First-principles data

compound  symmetry  functional  remark  formation energy [eV per atom]
HfNb3C4  Pm-3m  HSE06  -  -0.77
Ti2NbIr9  P-3m1  r²SCAN  -  -0.77
NbRuRhAl  P4mm  PET-MAD-S 1.6 (machine-learned potential)  -  -0.67
YLuO2H2  P-4m2  HSE06  doubtful: it includes the strain energy of another functional's geometry  -2.39